Simulation summary

According to SOGGA, Rh3GaC (Pm-3m, No. 221) has a computed E_gap of 0.00 eV.
At the PBEsol level, BaNb3O8 (C2/m) shows a computed E_gap of 0.00 eV.
At the HSE06 level, RaO (F-43m, No. 216) shows a computed E_gap of 2.65 eV.
According to PBEsol, CaAgGa3 (I-4m2) has an enthalpy of formation of -0.40 eV atom⁻¹.
At the N12 level, CoNi3Mn2 (P3m1, No. 156) shows a computed E_gap of 0.00 eV.
At the RPA@r2SCAN level, HgTeSe2 (C2/m, No. 12) (remark: doubtful: it includes the strain energy of another functional's geometry) shows an enthalpy of formation of -0.10 eV atom⁻¹.
At the SCAN level, MgTaRu2 (Fm-3m, No. 225) shows a mean density of states in a window of roughly ±0.2 eV centred on EF of 0.717 states/eV per atom and a mean Fermi velocity ⟨vF⟩ of 4.218 10⁵ m/s.
According to r2SCAN, Sr2Ca2AsBiO (I4mm, No. 107) (-3% biaxial strain in the (110) plane) has an effective mass of electrons of 0.22 m_e.
At the HSE06 level, Ga3In4As4Sb3 (R3m, No. 160) (at 8 GPa) shows a computed lowest direct bandgap of 1.053 eV.
At the PBEsol level, In2Ga5PSb6 (R3m, No. 160) (at 1 GPa) shows a volume per atom of 28.5 A^3/atom.
According to rVV10, AuAlTeSe (P4mm, No. 99) (at 8 GPa) has a mean density of states in a window of roughly ±0.2 eV centred on EF of 0.230 states/eV per atom.
According to PBEsol+D3(BJ), C8H8OSe2 (P-1, No. 2) (remark: doubtful: it includes the strain energy of another functional's geometry) has an enthalpy of formation of -0.08 eV atom⁻¹.
According to r2SCAN, Rb2MoF6 (P-3m1, No. 164) has a volume per atom of 16.5 A^3/atom.
According to BEEF-vdW, TiCo (Pm-3m, No. 221) (-3.6% uniaxial strain along [111], other dimensions held) has a mean density of states in a window of roughly ±0.2 eV centred on EF of 1.004 states/eV per atom, a mean Fermi velocity ⟨vF⟩ of 3.297 10⁵ m/s, a spin polarization around the Fermi energy of 34.71 %, an E_MAE (easy axis > 0) of 0.001 meV per atom, a MAE density (easy axis if positive) of 0.006 MJ/m³ and an orbital magnetic moment of the most magnetic element of 0.033 Bohr magnetons.
According to MS1, ScAgV2O7 (C2, No. 5) (-1.6% uniaxial strain along [100]) has a computed lowest direct bandgap of 2.353 eV.
According to PBEsol, Sr2LuO3F (P4/nmm, No. 129) (on the lattice of Sr2ScO3F) has a computed E_gap of 2.75 eV.
At the HSE06@PBE level, Tl3SeO4F (I4/mcm, No. 140) (+2.4% uniaxial strain along [001], other dimensions held) shows a computed lowest direct bandgap of 4.049 eV.
At the PET-OMAD-S (machine-learned potential) level, Ba3SSe2 (Immm, No. 71) shows a frequency of the lowest Γ-point optical mode (negative values denote imaginary frequencies) of 65.67 cm^-1.
At the PBEsol+DMFT level, W3Ta2TiAl2 (Pm, No. 6) shows a largest long-lived d-shell local moment in the paramagnetic state of 0.174 Bohr magnetons, a max. d-shell μ_inst of 1.607 Bohr magnetons and a m*/m_band of 1.031.
At the r2SCAN level, Ga2SbPAs2 (P3m1, No. 156) shows a volumetric mass density of 4.864 g/cm^3, an average nearest-neighbor distance of 2.477 Å, a lattice parameter along the a axis of 3.953 Å, a c-axis lattice parameter of 22.31 Å and an average nearest-neighbor distance at the 4-coordinate Sb site of 2.828 Å.
At the GW (G0W0 from r2SCAN) level, Ag2HgSnSTe3 (Cm, No. 8) (+1.6% biaxial strain in the (010) plane) shows a computed lowest direct bandgap of 0.314 eV.
According to PBEsol, Yb3InC (Pm-3m, No. 221) (-1.5% uniaxial strain along [111], other dimensions held) has a mean density of states in a window of roughly ±0.2 eV centred on EF of 1.499 states/eV per atom, an E_strain of 1.328 meV per atom and an axial stress under uniaxial loading (tensile positive) of -1.102 GPa.
At the HSEsol level, Co2Pd2Cu3 (Imm2, No. 44) (+2% uniaxial strain along [100], other dimensions held) shows a mean density of states in a window of roughly ±0.2 eV centred on EF of 0.297 states/eV per atom, a spin polarization around the Fermi energy of -32.61 % and a largest local spin magnetic moment μ_spin of 2.413 Bohr magnetons.
According to MACE-MPA-0 (machine-learned potential), CuAs2PtO6 (R3, No. 146) has an enthalpy of formation of -0.91 eV atom⁻¹.
At the LDA (VWN) level, Li2ScRuO6 (Fm-3m, No. 225) shows a mean density of states in a window of roughly ±0.2 eV centred on EF of 0.311 states/eV per atom.
At the PET-OMat-S (machine-learned potential) level, Cu2AgInTiSe4 (P-42m) shows a volume per atom of 26.0 A^3/atom.
At the HSE06 level, ZrTi2WC4 (C2/m, No. 12) shows a volume per atom of 10.7 A^3/atom.
At the PBEsol level, BiTe2 (C2/m, No. 12) shows an enthalpy of formation of -0.12 eV atom⁻¹.
At the HSE06+D3 level, tetragonal BiOBr (-3% biaxial strain in the (001) plane) shows an out-of-plane strain normal to (001) of 3.932 %.
According to CAM-B3LYP, BaCaCd4As4 (Cmmm, No. 65) has a computed lowest direct bandgap of 2.253 eV and a median energy of optical excitations of 5.412 eV.
At the N12 level, Cu2ScAlSe4 (I-42m, No. 121) shows an enthalpy of formation of -0.69 eV atom⁻¹.
At the r2SCAN level, HfZrPdS6 (P1, No. 1) (+1% biaxial strain in the (010) plane) (remark: doubtful) shows an effective mass of electrons of 0.59 m_e.